Calculated properties

Compound, Space group, Case, Functional, Remark, Result
bare Mo(110), -, "reaction MoOF4 → MoF4* + O* at a full inhibitor layer of aniline (bound by aniline → C6H6N* + ½ H2; 2.6 per nm²), 1.54 nm² cell, gas at 10 Pa", transition-state theory on r²SCAN+rVV10, "not checked against measurements; an unconfirmed saddle; each molecule is taken to wait as the bound ion; the adsorbed precursor is ionized, so this holds only at about one per cell; with estimated vibrations", "log₁₀ of the Arrhenius prefactor for the surface reaction starting from the adsorbed state, in s⁻¹, at 400 °C 12.0; log10 k_fwd (k_fwd in s⁻¹, adsorbed reactant) at 400 °C 3.7"
structural model 4 of SiO2 on (001)-oriented Si, -, Si atom (bonded to 4 O at 1.60 to 1.63 Å; 3.0 Å from the defect's centre; 5.7 Å into the amorphous SiO2 from the interface) at a Si dangling bond (backed by three O) (charge 0; spin moment 1 μB; 3.3 Å into the amorphous SiO2 from the interface) in a stack, HSE06 hybrid DFT, one small model of the interface, IAO partial charge on Si in the ground state 1.84 e
gas-phase protolysis Mo(CH2CHCH2)Cp(CO)2 + HI → Mo(CH2CHCH2)I(CO)2 + CpH, -, -, r²SCAN-D4//ωB97X-D3(BJ), the same calculation in ωB97M-V missed its lab check on transition metals' reaction enthalpies, enthalpy of reaction at 298 K 91.9 kJ mol⁻¹
bare (110) face of tungsten, -, "reaction Ta(NtBu)(NMe2)3 → C10H26N4Ta* + H* (by C-H scission; Ta(NtBu)(NMe2)3 = (tert-butylimido)tris(dimethylamido)tantalum), A = 1.13 nm², P = 10 Pa", transition-state theory on optB88-vdW//r²SCAN+rVV10, r2SCAN+rVV10 missed its lab check on sticking probabilities; with estimated vibrations, "kB T² d ln k/dT for the reaction from the adsorbed state at 250 °C 0.57 eV; log10 k_fwd (k_fwd in s⁻¹, adsorbed reactant) at 250 °C 7.9; common logarithm of the rate coefficient for the reverse process (per second) at 250 °C -2.6; log10 of the reactive sticking coefficient at 250 °C 0.0"
a free-standing (111) film of 5 cation layers cut from polar orthorhombic (Pca21) ZrO2, -, "polar axis c, with 4 × (O replaced by 2 F) on each face per 46 Å² cell", r²SCAN+rVV10, not checked against measurements; the k-mesh can miss a band edge, electron affinity from the bulk CBM at the positive polar surface 4.14 eV; depth of the bulk conduction band minimum below the vacuum level of the negative polar face 4.83 eV
aqueous cleavage of the Si-Si bond of SiH(OH)-SiH2 in the ring SiH(OH)(SiH2)4 (a cluster model of amorphous silicon) by OH⁻, -, "1 M etchant, +3 explicit H2O, direct reaction, no adduct formed", B3LYP-D4/C-PCM, this method missed its lab check; a lower path may exist, free energy difference at 25 °C between the two points that fix the ωB97M-V barrier (upper minus lower) 88.7 kJ mol⁻¹
bare C54-TiSi2(001), -, "etch step HBr(g) → Br (on 1 Ti) + H (on 1 Si and 1 Ti) (HBr breaking its H-Br bond), surface area of 1.57 nm² per cell", r²SCAN+rVV10, "not checked against measurements; the surface is metastable, as it has a lower form", reaction energy referenced to the separated reactants -2.23 eV
a-In–Ga–Zn–O with cation ratio In:Ga:Zn = 2:2:1, -, "O atom (bonded to 2 In and 1 Ga; 1.66 Å from the defect) at interstitial H (charge -1; as a hydroxyl; nearest metals Ga at 2.4 Å, In at 2.6 Å, In at 2.6 Å, In at 2.6 Å and In at 2.9 Å)", r2SCAN meta-GGA, "not checked against measurements; a learned potential made the glass; it may ionize in a larger cell; metals trap two of the electrons, and in HSE06 such forms are almost never as stable as charge +1; without the cell's charged background, about 0.2 eV higher per unit of positive charge; with the core hole its sign may differ", "ΔEB(O 1s, initial state) with respect to the pristine-film O average -0.33 eV; O 1s BE shift (initial state only, same atom, defective minus pristine) 0.08 eV"
gas-phase reaction BMe2Cl → BMe2 + Cl, -, -, a collision-limit estimate on ωB97M-V//PBE0-D3(BJ), not checked against measurements, "upper-bound log10 k(p→∞) at 200 °C, with k in s⁻¹ -40.9; upper-bound log10 k(p→∞) at 300 °C, with k in s⁻¹ -30.7; upper-bound log10 k(p→∞) at 400 °C, with k in s⁻¹ -23.5"
non-crystalline In-Zn oxide of metal composition In:Zn = 1:3, -, "O atom (bonded to 4 Zn; 3.73 Å from the defect) at an O vacancy holding one H (charge +1; as H on metal; the missing O was bonded to 2 In and 2 Zn; nearest metals In at 2.1 Å, Zn at 2.2 Å, In at 2.5 Å, Zn at 2.7 Å and Zn at 2.7 Å)", HSE06 on r²SCAN geometries, "such values missed their lab check; a learned potential made the glass; the sign means little, as η is near 1", C_Q (e²qQ/h) of ¹⁷O 3.10 MHz
amorphous Ga2O3, -, "O atom (of a hydroxyl; neighbours Ga at 1.88 Å (which has 4 O), Ga at 1.99 Å (5 O); H at 0.983 Å; 0.98 Å from the defect) at interstitial H (charge +1; as a hydroxyl; nearest metals Ga at 2.4 Å, Ga at 2.5 Å, Ga at 2.7 Å, Ga at 3.1 Å and Ga at 3.3 Å), 1 eV broadening, energy scale calibrated to ZnO's measured peak", r²SCAN with half a core hole, not checked against measurements; a learned potential made the glass; includes a lasting rearrangement of the glass, O K-edge absorption intensity at the top of peak 1 of 3 (as a cross section) 0.95 Mb; O K-edge XAS peak cross-section (peak 2 of 3) 1.15 Mb; oxygen K-edge X-ray absorption cross section at peak 3 of 3 1.28 Mb
TaN, P-6m2, "Ni dissolved, rich limits from the elemental reference phases or the onset of spontaneous vacancy formation, neglecting secondary compound phases", optB86b-vdW on r²SCAN geometries, the same calculation in r2SCAN missed its lab check; may not be converged with the cell's size; this route is in doubt, "equilibrium activation energy Q for diffusion via N vacancies in the Ta-rich limit, measured from its lowest-energy site 5.98 eV; equilibrium activation energy for diffusion by the N vacancy mechanism, relative to its most stable site (N-rich limit) 13.99 eV"
free-standing (111) slab of polar orthorhombic (Pca21) HfO2 with 5 cation layers, -, "c as the polar axis, uptake of 1 HCl per surface in a 45 Å² cell", r²SCAN+rVV10, not checked against measurements, mean QTAIM charge of the cations in cation plane 1 from the surface at the positive end of the polarization 2.65 e; mean QTAIM charge of the cations in cation plane 2 from the surface at the positive end of the polarization 2.67 e; mean QTAIM charge of the cations in cation plane 3 from the surface at the positive end of the polarization 2.66 e; mean QTAIM charge of the cations in cation plane 4 from the surface at the positive end of the polarization 2.67 e; mean QTAIM charge of the cations in cation plane 5 from the surface at the positive end of the polarization 2.65 e
Ni-doped polar orthorhombic HfO2 (Pca2₁) with Ni on 9.38% of cation sites and charge-compensating vacancies on 4.69% of O sites, -, "cell and ions relaxed to zero stress, single Hf29Ni3O61 SQS cell", DFT (PBEsol), "the gap is narrow, which makes responses unsure", "εr^S (static, mean) 21.8; static dielectric constant along the long a axis at fixed strain 19.3; b-axis static k value at fixed strain 23.3; polar-axis (c) static dielectric constant, strain-clamped 22.9"
"aqueous conversion of [Fe(C4H4O5)(H2O)4]⁺ (octahedral, sextet, ligand bound by 1 alcohol O and 1 carboxyl O, protonated at carboxyl O) to [Fe(C4H5O5)(OH)(H2O)3]⁺ (octahedral, sextet, ligand bound by 1 alcohol OH and 1 carboxyl O, protonated at carboxyl O and coordinated alcohol O)", -, "balanced by liquid water; ligand, in any protonation state: L-malate", r²SCAN-D4/SMD//B3LYP-D4 with no outer waters, not checked against measurements, ΔG°(25 °C) 20.7 kJ mol⁻¹
free-standing (001) slab of polar orthorhombic (Pca21) HfO2 with 6 cation layers, -, "polar axis c, 1×2 cell, with 2 × (OH⁻ added on the positive face and H⁺ added on the negative face), doped with 1 Zr for Hf per 52 Å² cell, dopants in the middle layers", r²SCAN+rVV10, not checked against measurements, solution energy (taking up monoclinic ZrO2 and giving off monoclinic HfO2) -0.019 eV per Zr
clean Si(001)-(2×1) surface, -, "band of the bend of GeH bonded to Ge and two Si (2 modes per cell) at the reacting site after the step PH3(g) → PH2* + H* (at the two atoms of one dimer (bare Ge and bare Ge)), in-plane cell area of 2.4 nm²", r²SCAN+rVV10, the product may have lower forms, lower end of the band's harmonic frequency range 548 cm⁻¹; harmonic wave number of the uppermost mode in the band 573 cm⁻¹
wurtzite Al0.67Sc0.33N co-doped with Ca (4.17% of cation sites) and Si (4.17% of cation sites), -, "zero stress, one Al28Sc16Si2Ca2N48 special quasirandom structure (SQS), single-domain", r²SCAN+rVV10, this method missed its lab check, "d33 piezoelectric coefficient 21.9 pm/V; d31 piezoelectric coefficient -8.2 pm/V; d15 piezoelectric coefficient -3.1 pm/V; effective piezoelectric coefficient d33,f of a clamped film along c 11.46 pm/V"
polar orthorhombic (Pca21) HfO2 with Ce on 6.25% of the cation sites, -, "(001) film at +1% biaxial strain, one quasi-random Hf30Ce2O64 cell, single domain, axis 1 the long one and 3 along the polarization as counted from fluorite", DFT-LDA, not checked against measurements, C11 374 GPa; C22 400 GPa; C33 375 GPa; C23 133 GPa; C13 120 GPa; C12 145 GPa
alpha-AlF3 (01-12) slab with one surplus AlF3 formula unit on the surface, -, "reaction Al(Me2amd)2* + F* → AlF(Me2amd)2(g) (Me2amd = N,N'-dimethylacetamidinate) at the added Al atom (originally bonded to 5 F), surface area of 1.92 nm² per cell", RPBE//r²SCAN+rVV10, not checked against measurements; a state may be metastable, desorption energy of the etching product 0.98 eV
amorphous InGaZnO4 (cooled at 270 K/ps), -, "H atom (neighbours Ga at 1.60 Å (which has 3 O); nearest O at 2.54 and 2.55 Å) at an O vacancy holding one H (charge +1; as H on metal; the missing O was bonded to 2 In and 2 Ga; nearest metals Ga at 1.9 Å, In at 2.2 Å, Ga at 2.6 Å, In at 2.8 Å and In at 3.5 Å)", r2SCAN meta-GGA, "such values missed their lab check, which had only other elements; a learned potential made the glass", ²H quadrupole coupling constant C_Q 0.065 MHz; EFG asymmetry parameter η 0.13
Ru(CH2CHCHCH2)(PhEt) adsorbed on Ru(0001) precovered with 1.3 PhEt per nm², -, "1.59 nm² cell, PhEt: ethylbenzene", rev-vdW-DF2, -, "minimum Ru-Ru bond length between adsorbate and surface 2.56 Å; shortest interfacial C–Ru bond, adsorbate C to surface Ru 2.18 Å; max. Ru-C bond length (adsorbate) 2.48 Å; maximum C–C bond distance in the adsorbate 1.54 Å; Ru–H bond length in the adsorbate 1.88 Å; C–H bond length in the adsorbate 1.16 Å"
a-In–Ga–Zn–O with cation ratio In:Ga:Zn = 2:1:2, -, "In atom (bonded to 6 O; to 5 O without the defect; 2.87 Å from the defect) at interstitial H (charge -1; as a hydroxyl; nearest metals Zn at 2.4 Å, In at 2.5 Å, Zn at 2.7 Å, Zn at 2.7 Å and In at 2.9 Å)", r2SCAN meta-GGA, "such values missed their lab check, which had only other elements; a learned potential made the glass; metals trap two of the electrons, and in HSE06 such forms are almost never as stable as charge +1; includes a lasting rearrangement of the glass; the sign means little, as η is near 1", ¹¹⁵In NQCC (C_Q) -238 MHz; EFG asymmetry parameter η 0.94
gaseous CI2, -, name: diiodomethylene, ωB97M-V//ωB97X-D3(BJ), -, ΔE_elec(triplet − singlet) 0.38 eV
non-crystalline Ga-Zn oxide of metal composition Ga:Zn = 1:2, -, "O atom (bonded to 4 Zn; 3.05 Å from the defect) at an O vacancy (charge 0; the missing O was bonded to 4 Zn; nearest metals Zn at 1.5 Å, Zn at 1.5 Å, Zn at 1.8 Å, Ga at 2.9 Å and Zn at 3.0 Å)", LAK on r²SCAN geometries, such values missed their lab check; a learned potential made the glass, C_Q (e²qQ/h) of ¹⁷O -2.75 MHz
O on B's site beside Cl on N's site in free-standing monolayer h-BN, -, -, rev-vdW-DF2, the same atoms are lower as another defect; depends on the cell's size; not checked against measurements, "complex binding energy (neutral defects, energy released on pairing) 4.98 eV"
"wurtzite AlN (0001) slab model (space group P63mc, 6 cation layers, no substrate)", -, "(2×2) cell, Cl⁻(ads) on the + face, H⁺(ads) on the − face, 2 of each per 33 Å²", LDA on r²SCAN+rVV10 geometries, not checked against measurements; includes the effect of the field from its faces' net charge, "slab energy in excess of the bulk crystal and free HCl at 0 K, divided by the total area of both surfaces 0.848 J m⁻²; relative energy (bulk P63mc wurtzite plus free HCl at 0 K set to zero) 147.0 meV per cation; HCl adsorption energy per pair of charges placed on the faces, relative to the clean slab (negative if exothermic) -5.955 eV"
Sc-doped polar orthorhombic HfO2 (Pca2₁) with Sc on 6.25% of cation sites and charge-compensating vacancies on 1.56% of O sites, -, "(111) film, 0% biaxial strain, Hf30Sc2O63 SQS cell, single domain, axis 1 = long axis, axis 3 ∥ P (fluorite reference)", r²SCAN+rVV10, not checked against measurements, C11 397 GPa; C22 405 GPa; C33 406 GPa; C23 134 GPa; C13 119 GPa; C12 156 GPa
β-Si3N4, P6_3/m, "C_Si, charge +1, spin 1/2, about Cs symmetry, nucleus: N with 3 Si at 1.73 to 1.75 Å, 2.77 Å from the atom with the most spin, mean of 2 alike", HSE06 hybrid DFT, -, p-projected spin magnetization within the atom's PAW sphere 0.049 electrons
LaAg3Al2, P6/mmm, r2SCAN-relaxed structure, DFT (PBEsol), -, "product of bulk resistivity and electron mean free path for current along a, with constant mean free path 16.8 ×10⁻¹⁶ Ω m²; product of bulk resistivity and electron mean free path for current along c, with constant mean free path 11.1 ×10⁻¹⁶ Ω m²; product of bulk resistivity and electron mean free path ρ0λ (constant λ, conductivity averaged over directions) 14.4 ×10⁻¹⁶ Ω m²"
ZrBr4(s), -, "molecular crystal, space group Pa-3, 8 formula units per primitive cell, hypothetical packing copied from the Ti analogue", rev-vdW-DF2, "the real compound may be bridged, and far less volatile", D_calc 3.656 g/cc; lattice constant 11.428 Å; lowest Γ-point optical phonon wavenumber 24 cm⁻¹
α-Al2O3, R-3c, "Y_Al, spin magnetic moments of 1 and 0 μB in charge states +1 and 0, respectively", DD-r²SCAN, -, charge-state transition level (+/0) referenced to the VBM 1.43 eV; donor ionization energy (+/0) 8.72 eV